1. Pt3Ti2Se10 [No. 164], aluminum on the platinum site (Al_Pt) (site 1 of 2), 16.7% Al-doped: rev-vdW-DF2 density of states within about 0.4 eV of the Fermi level 0.348 states/eV per atom
2. ZrPtSi2 [Pmn21]: PBE bulk modulus 159 GPa
3. ScCuSe2 [No. 122], (110) surface plane, d_slab = 8.0 Å: r2SCAN (remark: doubtful: it includes the strain energy of another functional's geometry) surface energy 0.4 J/m2
4. zinc sulphide [No. 36], arsenic on the sulfur site (As_S), doped with 12.5% arsenic and biaxially strained by -1% in the (10-10) plane: PBE calculated widest gap near the Fermi level 1.478 eV, calculated gap between filled and empty levels 0.000 eV; vs measured: undoped ZnS (β, zincblende, F-43m): band gap = 3.84 eV